Simulation summary

Task: estimate the r²SCAN+U result for K2NiO2 (space group I4/mmm) (temperature: 300, grain: 1).
Answer: r2SCAN+U BTE 4ph share of heat-carrying phonon scattering at T = 300 K 19.1 % and thermal-conductivity-weighted median phonon mean free path Λ_50 at 300 K (Boltzmann transport, r2SCAN with Hubbard U) 12.2 nm

Q: What does r²SCAN+U give for Cu₂CdO₄ (space group I4₁/a, #88)?
A: The r2SCAN+U BTE 4ph share of heat-carrying phonon scattering at T = 300 K is 5.6 % and the gain in phonon thermal conductivity at 300 K with a single isotope per element (r2SCAN with a Hubbard U) is 1.3 %.

Q: What does r²SCAN+U give for CuMgV₂O₇ (space group Cc, #9) (temperature: 300)?
A: The r2SCAN+U BTE 4ph share of heat-carrying phonon scattering at T = 300 K is 37.7 % and the thermal-conductivity-weighted median phonon mean free path Λ_50 at 300 K (Boltzmann transport, r2SCAN with Hubbard U) is 3.2 nm.

Task: estimate the r²SCAN+U result for MnPd3O6 (space group P2/m) (temperature: 300).
Answer: r2SCAN+U BTE 4ph share of heat-carrying phonon scattering at T = 300 K 3.4 % and thermal-conductivity-weighted median phonon mean free path Λ_50 at 300 K (Boltzmann transport, r2SCAN with Hubbard U) 60.2 nm

Task: estimate the r²SCAN+U result for olivine Mg₂GeO₄.
Answer: r2SCAN+U BTE 4ph share of heat-carrying phonon scattering at T = 300 K 6.3 %

Task: estimate the r²SCAN+U+rVV10 result for Cu₂Mg(PO₄)₂ (space group P1, #1).
Answer: r2SCAN+U BTE 4ph share of heat-carrying phonon scattering at T = 300 K 8.9 % and thermal-conductivity-weighted median phonon mean free path Λ_50 at 300 K (Boltzmann transport, r2SCAN with Hubbard U) 51.4 nm

Q: What does r²SCAN+U give for Ca₄Al₆O₁₃ (space group I4̄3m, #217)?
A: The r2SCAN+U BTE 4ph share of heat-carrying phonon scattering at T = 300 K is 7.0 %.

Task: estimate the r²SCAN+U result for Zn₂Ti₃O₈ (space group P6₃mc, #186).
Answer: r2SCAN+U BTE 4ph share of heat-carrying phonon scattering at T = 300 K 14.3 % and gain in phonon thermal conductivity at 300 K with a single isotope per element (r2SCAN with a Hubbard U) 0.88 %

Q: What does r²SCAN+U give for Cu₂Cd₃(AsO₄)₄ (space group P1, #1)?
A: The r2SCAN+U BTE 4ph share of heat-carrying phonon scattering at T = 300 K is 19.1 %.

Task: estimate the r²SCAN+U result for rock salt NiO (temperature: 300).
Answer: r2SCAN+U BTE 4ph share of heat-carrying phonon scattering at T = 300 K 9.1 % and thermal-conductivity-weighted median phonon mean free path Λ_50 at 300 K (Boltzmann transport, r2SCAN with Hubbard U) 161.2 nm

Task: estimate the r²SCAN+U+rVV10 result for NiSO₄ (space group Cmcm, #63).
Answer: r2SCAN+U BTE 4ph share of heat-carrying phonon scattering at T = 300 K 6.4 % and thermal-conductivity-weighted median phonon mean free path Λ_50 at 300 K (Boltzmann transport, r2SCAN with Hubbard U) 31.2 nm

Task: estimate the r²SCAN+U result for Gd₃CuO₆ (space group R3̄, #148) (temperature: 300).
Answer: r2SCAN+U BTE 4ph share of heat-carrying phonon scattering at T = 300 K 3.0 % and thermal-conductivity-weighted median phonon mean free path Λ_50 at 300 K (Boltzmann transport, r2SCAN with Hubbard U) 82.9 nm

Task: estimate the r²SCAN+U result for GeV3O9 (space group P4/ncc) (temperature: 300).
Answer: r2SCAN+U BTE 4ph share of heat-carrying phonon scattering at T = 300 K 27.5 % and thermal-conductivity-weighted median phonon mean free path Λ_50 at 300 K (Boltzmann transport, r2SCAN with Hubbard U) 17.0 nm

Task: estimate the r²SCAN+U result for Rb₂NaVOF₅ (space group I4mm, #107) (temperature: 300).
Answer: r2SCAN+U BTE 4ph share of heat-carrying phonon scattering at T = 300 K 16.7 % and thermal-conductivity-weighted median phonon mean free path Λ_50 at 300 K (Boltzmann transport, r2SCAN with Hubbard U) 20.2 nm

Task: estimate the r²SCAN+U result for Sc₂TiO₅ (space group Cmc2₁, #36).
Answer: r2SCAN+U BTE 4ph share of heat-carrying phonon scattering at T = 300 K 7.6 %

Task: estimate the r²SCAN+U result for KMn3O6 (space group Cm) (temperature: 300).
Answer: r2SCAN+U BTE 4ph share of heat-carrying phonon scattering at T = 300 K 8.2 % and thermal-conductivity-weighted median phonon mean free path Λ_50 at 300 K (Boltzmann transport, r2SCAN with Hubbard U) 16.8 nm

Task: estimate the r²SCAN+U result for Ba₃Y₂Cu₂PtO₁₀ (space group C2/m, #12) (temperature: 300, grain: 50).
Answer: r2SCAN+U BTE 4ph share of heat-carrying phonon scattering at T = 300 K 7.3 %, thermal-conductivity-weighted median phonon mean free path Λ_50 at 300 K (Boltzmann transport, r2SCAN with Hubbard U) 28.4 nm and ratio of polycrystalline (50 nm grains) to single-crystal lattice thermal conductivity at 300 K in r2SCAN+U 64.5 %

Task: estimate the r²SCAN+U+rVV10 result for Ruddlesden-Popper Ca₄Ti₃O₁₀.
Answer: r2SCAN+U BTE 4ph share of heat-carrying phonon scattering at T = 300 K 7.7 % and thermal-conductivity-weighted median phonon mean free path Λ_50 at 300 K (Boltzmann transport, r2SCAN with Hubbard U) 12.7 nm

Task: estimate the r²SCAN+U result for AgAsO4 (space group C2/c).
Answer: r2SCAN+U BTE 4ph share of heat-carrying phonon scattering at T = 300 K 17.2 %

Q: What does r²SCAN+U give for Ba2ScSbO6 (space group Fm-3m)?
A: The r2SCAN+U BTE 4ph share of heat-carrying phonon scattering at T = 300 K is 6.4 % and the gain in phonon thermal conductivity at 300 K with a single isotope per element (r2SCAN with a Hubbard U) is 0.51 %.

Q: What does r²SCAN+U give for Pb2Ti4O9F2 (space group C2/m)?
A: The r2SCAN+U BTE 4ph share of heat-carrying phonon scattering at T = 300 K is 16.2 %.

Task: estimate the r²SCAN+U result for VSbO₅ (space group C2/c, #15).
Answer: r2SCAN+U BTE 4ph share of heat-carrying phonon scattering at T = 300 K 28.7 %

Q: What does r²SCAN+U give for Nd₂MnPdO₆ (space group P2₁/c, #14) (temperature: 300)?
A: The r2SCAN+U BTE 4ph share of heat-carrying phonon scattering at T = 300 K is 4.0 % and the thermal-conductivity-weighted median phonon mean free path Λ_50 at 300 K (Boltzmann transport, r2SCAN with Hubbard U) is 35.0 nm.

Q: What does r²SCAN+U give for CuGaTeO₆ (space group P4₂nm, #102) (temperature: 300)?
A: The r2SCAN+U BTE 4ph share of heat-carrying phonon scattering at T = 300 K is 3.8 % and the thermal-conductivity-weighted median phonon mean free path Λ_50 at 300 K (Boltzmann transport, r2SCAN with Hubbard U) is 87.0 nm.

Q: What does r²SCAN+U give for MnZrO₃ (space group R3̄, #148) (temperature: 300)?
A: The r2SCAN+U BTE 4ph share of heat-carrying phonon scattering at T = 300 K is 8.8 % and the thermal-conductivity-weighted median phonon mean free path Λ_50 at 300 K (Boltzmann transport, r2SCAN with Hubbard U) is 53.1 nm.

Task: estimate the r²SCAN+U+rVV10 result for CrO(PO₄) (space group P4/n, #85).
Answer: r2SCAN+U BTE 4ph share of heat-carrying phonon scattering at T = 300 K 6.2 % and thermal-conductivity-weighted median phonon mean free path Λ_50 at 300 K (Boltzmann transport, r2SCAN with Hubbard U) 56.1 nm

Task: estimate the r²SCAN+U result for Mn2Ge3O8 (space group P4332) (temperature: 300).
Answer: r2SCAN+U BTE 4ph share of heat-carrying phonon scattering at T = 300 K 3.1 % and thermal-conductivity-weighted median phonon mean free path Λ_50 at 300 K (Boltzmann transport, r2SCAN with Hubbard U) 96.9 nm

Q: What does r²SCAN+U give for MnVO₄ (space group Cmcm, #63) (temperature: 300)?
A: The r2SCAN+U BTE 4ph share of heat-carrying phonon scattering at T = 300 K is 4.2 % and the thermal-conductivity-weighted median phonon mean free path Λ_50 at 300 K (Boltzmann transport, r2SCAN with Hubbard U) is 16.5 nm.

Task: estimate the r²SCAN+U result for LiMnVO₄ (space group Cmcm, #63) (temperature: 300).
Answer: r2SCAN+U BTE 4ph share of heat-carrying phonon scattering at T = 300 K 6.2 % and thermal-conductivity-weighted median phonon mean free path Λ_50 at 300 K (Boltzmann transport, r2SCAN with Hubbard U) 22.0 nm

Task: estimate the r²SCAN+U result for Mg₄VO₅ (space group C2/m, #12) (temperature: 300).
Answer: r2SCAN+U BTE 4ph share of heat-carrying phonon scattering at T = 300 K 6.4 % and thermal-conductivity-weighted median phonon mean free path Λ_50 at 300 K (Boltzmann transport, r2SCAN with Hubbard U) 47.4 nm

Task: estimate the r²SCAN+U result for quadruple perovskite NdCu₃Fe₄O₁₂.
Answer: r2SCAN+U BTE 4ph share of heat-carrying phonon scattering at T = 300 K 3.0 %

Task: estimate the r²SCAN+U result for Cu2NiTeO6 (space group Ibca) (temperature: 300).
Answer: r2SCAN+U BTE 4ph share of heat-carrying phonon scattering at T = 300 K 15.8 %, thermal-conductivity-weighted median phonon mean free path Λ_50 at 300 K (Boltzmann transport, r2SCAN with Hubbard U) 4.2 nm and gain in phonon thermal conductivity at 300 K with a single isotope per element (r2SCAN with a Hubbard U) 0.2 %